When Ru(10-15) with adsorbed CH3C(CH)CHC(CH)CH3 is calculated with optB88-vdW//rev-vdW-DF2 (remark: the same calculation in rev-vdW-DF2 missed its lab check), the energy of formation from CH4(g) and H2(g) is 4.56 eV.
When gaseous AlBrI⁺ (singlet, cation of: bromoiodoaluminium) is calculated with ωB97X-D3(BJ), the Al partial atomic charge (Hirshfeld) is 0.75 e, the Br partial atomic charge (Hirshfeld) is 0.07 e and the I partial atomic charge (Hirshfeld) is 0.19 e.
We ran r2SCAN+rVV10 on monoclinic HfO2, space group P21/c, doped with gadolinium (6.25% of cation sites) and containing 1.56% compensating oxygen vacancies (unstressed, disorder represented by a single Hf30Gd2O63 quasirandom cell) and found that its crystallographic density is 9.941 g/cc and its effective polar-mode frequency is 341 cm^-1.
When the initial uptake of MoCl5 after the inhibitor hexafluoroacetylacetone (enol) (100 Pa; a full layer wherever it stays) on clean (110) surface of molybdenum in comparison with amorphous SiO2 bearing 4.1 OH per square nanometer (at 10 Pa precursor) is calculated with transition-state theory on rev-vdW-DF2//r2SCAN+rVV10 (no better than guessing on published processes) (remark: this method missed its lab check on sticking probabilities; first steps on ideal surfaces, not a film's selectivity; one patch of a glass that a learned potential made; the limits are for a further step that takes 1 s or no time; the slab has a lower form; this approach missed its lab check on selectivity; uptake on Mo(110) is rough; uptake on SiO2 may be too low), the lower limit of log10 of the uptake-rate ratio Mo(110)/SiO2 at 400 °C is -11.1, the lower limit of log10 of the uptake-rate ratio Mo(110)/SiO2 at 550 °C is -11.6, the upper limit of the common logarithm of the uptake rate on Mo(110) divided by that on SiO2, 400 °C is -7.8 and the upper limit of the common logarithm of the uptake rate on Mo(110) divided by that on SiO2, 550 °C is -6.4.